Simulation summary

Compound  Symmetry  Case  Theory  Result
Y4AlSi3  Pmm2, orthorhombic  -  DFT-r2SCAN  interband contribution to ε_2 at 0.5 eV 24; interband contribution to ε_2 at 0.75 eV 25; interband contribution to ε_2 at 1 eV 19; interband contribution to ε_2 at 1.25 eV 13; interband contribution to ε_2 at 1.5 eV 11; interband contribution to ε_2 at 2 eV 13
Ba3Sr3Ag2In  P-62m, hexagonal  -  DFT-r2SCAN  E_form -0.24 eV atom⁻¹
AuSb2S2  P21/m, monoclinic  -  r²SCAN+rVV10  stiffness coefficient c46 12.3 GPa
Zr6SnBi  Amm2, orthorhombic  119Sn Mössbauer spectrum  DFT-r2SCAN  Sn isomer shift relative to CaSnO3 or SnO2 1.54 mm/s; Mössbauer quadrupole splitting of tin -0.17 mm/s; principal component of the electric field gradient at the tin site 2.03 ×10²¹ V/m²; η_Q(Sn) 0.24
Ir3PdAl4  P4/mmm, tetragonal  -  DFT-r2SCAN  E_form -0.97 eV atom⁻¹
Cu3Ag2Zn4  C2/m, monoclinic  -  DFT-r2SCAN  Bader partial charge averaged over Cu sites -0.07 e; Bader partial charge averaged over Ag sites -0.32 e; Bader partial charge averaged over Zn sites 0.22 e
GdCo4B  P6/mmm  155Gd Mössbauer spectrum  DFT-r2SCAN  average Mössbauer isomer shift (IS) referenced to a source in a matrix of SmPd3 0.20 mm/s
Ni2NbAl  Fm-3m  -  DFT-r2SCAN  occupation n_3d per Ni atom 8.8; mean energy of the filled nickel 3d states measured from the Fermi level -2.30 eV; occupation n_4d per Nb atom 4.4; mean energy of the filled niobium 4d states measured from the Fermi level -3.16 eV; occupation n_3p per Al atom 2.5; mean energy of the filled aluminum 3p states measured from the Fermi level -3.66 eV